Calculated properties

## CsW$_3$O$_9$ (P6/mmm), +0.5% uniaxial strain along [0001]
GGA-PBEsol results
volume: 14 Å³ per atom

## Hg$_2$Cd (I4/mmm)
GGA-PBEsol results
volume: 22 Å³ per atom

## Sn2CGe (P-4m2), at 6 GPa
r²SCAN results
lowest optical phonon at the zone centre (negative if imaginary): 70.88 cm⁻¹

## Ge$_3$Si$_5$ (Cmm2)
GGA-PBEsol results
volume: 21 Å³ per atom

## CuPt-type InGaP$_2$, -2.4% biaxial strain in the (10-10) plane
PET-OMat-S+D3(BJ) (machine-learned potential) results
volume: 22 Å³ per atom

## Ge$_5$Si (P-3m1), -3% biaxial strain in the (0001) plane
r²SCAN results
lattice constant a: 3.844 Å
lattice constant c: 19.81 Å
density: 5.125 g/cm³
mean distance to the nearest neighbour: 2.383 Å
shortest distance from Si to its first shell of neighbours: 2.367 Å
longest distance from Si to its first shell of neighbours: 2.398 Å

## Ba$_2$HfPbO$_6$ (I4/m)
GGA-PBEsol results
formation energy: -2.6 eV per atom

## defect chalcopyrite zinc indium telluride
AM05 results
formation energy: -0.3 eV per atom